Simulation summary

amorphous Ga2O3, Ga atom (neighbours O at 1.82, 1.83, 1.85 and 1.85 Å; nearest metal Ga at 2.96 Å; 2.15 Å from the defect) at an O vacancy holding one H (charge 0; as H on metal; the missing O was bonded to 3 Ga; nearest metals Ga at 2.2 Å, Ga at 2.4 Å, Ga at 2.6 Å, Ga at 3.1 Å and Ga at 3.3 Å)
functional: r2SCAN meta-GGA
remark: a learned potential made the glass; this form is never the stable one in HSE06
site-projected s spin magnetisation (PAW sphere): -0.001 electrons
p-projected spin density integrated over the atomic PAW sphere: -0.001 electrons
d component of the site-projected spin magnetisation (PAW sphere): 0.000 electrons

hydroxylated (-111) surface of monoclinic HfO2 with 2.3 terminal and 2.3 bridging OH groups per nm², surface Hf atom (bonded to 6 O, and to N of the adsorbate; 1.7 Å below the adsorbate-free surface's top heavy atom; one of 2 alike) beside the adsorbed product of the step O-H* + Hf(NEt2)4 → O-Hf(NEt2)3* + HNEt2, adsorbed at an areal density of 0.76/nm²
functional: HSE06 ΔSCF on r2SCAN+rVV10 geometries
remark: its lab check passed, but had no case like this; the product may have lower forms; less sure for a transition metal in a compound
Hf 4f7/2 binding energy shift relative to the substrate peak: 0.05 eV

amorphous InGaZnO4 of low density (5.53 g/cm³), O atom (bonded to 1 In, 1 Ga and 1 Zn; 3.59 Å from the defect) at an O vacancy (charge +2; the missing O was bonded to 1 In, 1 Ga and 1 Zn; nearest metals Ga at 1.8 Å, Zn at 1.8 Å, In at 2.2 Å, Zn at 2.8 Å and Zn at 3.3 Å)
functional: HSE06 on r2SCAN geometries
remark: such values missed their lab check; a learned potential made the glass
¹⁷O quadrupole coupling C_Q (eQV_zz/h): -5.44 MHz

acetylacetonate (acac) adlayer on Ir(211), 1.09 nm² cell, acac: acetylacetonate
functional: r2SCAN+rVV10//rev-vdW-DF2
remark: not checked against measurements; a forced packing, past saturation
average formation energy per adsorbate at a coverage of 4.6 nm⁻², relative to gas-phase CH4, H2O and H2: 5.26 eV

gas-phase dissociative ionization e⁻ + HfCl4(NMe3) → HfCl3(NMe3) + Cl⁺ + 2 e⁻
functional: PBE0-D3(BJ)//ωB97X-D3(BJ)
remark: not checked against measurements
thermochemical threshold at 0 K: 18.03 eV

neutral Zr atom interacting with a neutral Lu atom in vacuum, ΔE = E_pair − ΣE_atom, lowest electronic state identified
functional: scalar-relativistic MP2
remark: not checked against measurements
E_int at R = 0.35 Å: 9587.3 eV
E_int at R = 1.2 Å: 82.85 eV
E_int at R = 1.3 Å: 52.36 eV
E_int at R = 1.4 Å: 33.02 eV
E_int at R = 1.8 Å: 3.533 eV
E_int at R = 2.4 Å: -1.019 eV

Cu2O(100) with 5.6 bridging OH/nm² (model of native copper oxide), reaction SiMe2(NMe2)2 → SiMe2(NMe2)* + NMe2* (with further changes of bonds; SiMe2(NMe2)2 = bis(dimethylamino)dimethylsilane), cell footprint 1.43 nm²
functional: optB88-vdW//r2SCAN+rVV10
remark: r2SCAN+rVV10 missed its lab check on barriers; the saddle covers only part of the step
activation energy E_a referenced to the adsorbed state: 1.59 eV
E_TS relative to the separated reactants: 0.49 eV

normal-density SiO2 continuous random network generated by bond switching, one NH3 molecule
functional: transition-state theory on r2SCAN on r2SCAN+rVV10 geometries
remark: not checked against measurements; the glass is a bond-switching model; may hold only below about 10^1 Pa; uncertain by an order of magnitude or more; a real film may be far more permeable; in some cells a lower path may be missing
decadic logarithm of the gas permeability coefficient in mol/(m s Pa), low-concentration limit, 25 °C, median of 5 model cells: -28.1

Si(100)-(2×1), with one NH2 and one H on each dimer, and every NH2 on the same side of the row, reaction N-H* + SiMe3(NMe2) → N-SiMe3* + HNMe2 (SiMe3(NMe2) = (dimethylamino)trimethylsilane), 1.18 nm² cell, gas at 10 Pa
functional: transition-state theory on rev-vdW-DF2//r2SCAN+rVV10
remark: this method missed its lab check on sticking probabilities
common logarithm of the net per-site reaction rate in s⁻¹ at 150 °C, competition from other reactions ignored: -11.7
common logarithm of the net per-site reaction rate in s⁻¹ at 250 °C, competition from other reactions ignored: -10.0
common logarithm of the net per-site reaction rate in s⁻¹ at 350 °C, competition from other reactions ignored: -8.8
common logarithm of the net per-site reaction rate in s⁻¹ at 450 °C, competition from other reactions ignored: -7.9

the gas-phase oxidative addition RhH(CO)3 + H2 → RhH3(CO)3
functional: transition-state theory with Eckart tunneling on PBE0-D3(BJ)//ωB97X-D3(BJ)
remark: the same calculation in ωB97M-V missed its lab check on rates; a lower saddle may exist; overstated, as the saddle lies below the reactants; may be far slower at low pressure
log10 of the bimolecular rate constant in cm³/(molecule·s) at 100 °C (high-pressure limit): -12.9
log10 of the bimolecular rate constant in cm³/(molecule·s) at 200 °C (high-pressure limit): -12.7
log10 of the bimolecular rate constant in cm³/(molecule·s) at 300 °C (high-pressure limit): -12.6
log10 of the bimolecular rate constant in cm³/(molecule·s) at 400 °C (high-pressure limit): -12.5

interstitial C at the Al3Sc(111)/Ti-terminated TiN(111) coincidence interface, A = 0.87 nm² per solute, coincidence lattice of 1:4 surface meshes, azimuthal rotation 0°, TiN strained by -3.4% and -3.4%
functional: r2SCAN meta-GGA
remark: not checked against measurements; an idealized interface, with no sites tried inside the TiN; the conductor would break within itself first
free surface segregation energy, bulk Al3Sc interstitial site → TiN fracture surface (negative when surface-bound): -0.88 eV

bare amorphous Al2O3 substrate, C atom (in C2H6Al; bonded to 3 H and Al) of reacted AlMe3 (split into C2H6Al (on Al and O) and CH3 (on Al)), adsorbed at an areal density of 0.90/nm²
functional: r2SCAN ΔSCF on r2SCAN+rVV10 geometries
remark: not checked against measurements; one small patch, and a learned potential made the glass; other products may be lower
ΔBE(C 1s) vs. C bonded to 3 H and Al in AlMe3(g): 0.31 eV
initial-state contribution to the C 1s core-level shift relative to C bonded to 3 H and Al in gas-phase AlMe3: 1.05 eV
final-state (screening) part of the C 1s shift (relative to C bonded to 3 H and Al in gaseous AlMe3): -0.74 eV